Calculated properties

| Formula | Case | Functional | Remark | Reaction free energy at 25 °C [kJ mol⁻¹] |
|---|---|---|---|---|
| the aqueous reaction HCl + Si(NH2)4 → NH3 + SiCl(NH2)3 | undissociated molecules at 1 mol/L in pure water, no explicit solvent | r2SCAN-D4/SMD//B3LYP-D4 | checked against only a few measurements | -58.8 |